RPBE + defect scattering theory predicts that the vacancy-N pair (Va(Al)–N(i)) in Al3Ni (#62) (8d-site Al vacancy) (remark: not checked against measurements; only metastable, as the same atoms are lower as a pair) has a direction-averaged residual resistivity per atomic percent in the dilute limit of 44.0 μΩ cm per at.%.
DD-r²SCAN gives the vacancy-C pair (Va(N)–C(Si)) in β-silicon nitride (#176) (3-fold Si-coordinated N site, mean distance 1.73 Å, total magnetic moment 1 μB for q = 0 and 0 μB for q = -1, metastable configuration for q = -1) (remark: such values missed their lab check) an E_em for electron capture at q = 0 (vertical, if radiative) of 0.94 eV, a vertical photoionization energy for electron emission from charge state -1 of 3.80 eV, a vertical emission energy for radiative hole capture at charge state -1 of 3.16 eV and an E_opt (vertical), hole photoionization to the valence band from charge 0 of 6.01 eV.